DFT results

We ran r²SCAN on Sn<sub>3</sub>Pb<sub>4</sub>SeTe<sub>6</sub> (space group C2/m, No. 12) and found that its energy of formation is -0.4 eV/atom. We ran r²SCAN-L on Hf<sub>2</sub>VSe<sub>4</sub>Te<sub>2</sub> (space group C2/m, No. 12) (remark: doubtful: it includes the strain energy of another functional's geometry) and found that its energy of formation is -1.0 eV/atom. When ZrV<sub>2</sub>SeS<sub>5</sub> (space group Cm, No. 8) is calculated with OFR2 (remark: doubtful: it includes the strain energy of another functional's geometry), the energy of formation is -1.2 eV/atom. We ran GGA-PBEsol on Pb3HgTe4 (space group P4/mmm) and found that its energy of formation is -0.3 eV/atom. We ran r²SCAN on Zr<sub>2</sub>OsSi<sub>2</sub> (space group C2/m, No. 12) and found that its energy of formation is -0.9 eV/atom. We ran GGA-PBEsol on LiNa2VSe4 (space group I-42m) and found that its energy of formation is -0.8 eV/atom. We ran optB88-vdW on WRh (space group Pmma, No. 51) (remark: doubtful: it includes the strain energy of another functional's geometry) and found that its energy of formation is -0.2 eV/atom. We ran GGA-PBEsol on TaTcIrIn (space group P4<sub>2</sub>/mmc, No. 131) and found that its energy of formation is -0.2 eV/atom. When CuCPS (space group R3m, No. 160) is calculated with GGA-PBEsol, the energy of formation is 0.6 eV/atom. We ran vdW-DF3-opt1 on MgPbS<sub>2</sub> (space group Pmc2<sub>1</sub>, No. 26) and found that its energy of formation is -1.0 eV/atom. When FePt<sub>5</sub> (space group C2/m, No. 12) is calculated with r²SCAN (remark: doubtful: it includes the strain energy of another functional's geometry), the energy of formation is 0.2 eV/atom. We ran SCAN on VHf<sub>2</sub>NbO<sub>8</sub> (space group Cmm2, No. 35) (remark: doubtful: it includes the strain energy of another functional's geometry) and found that its energy of formation is -3.4 eV/atom.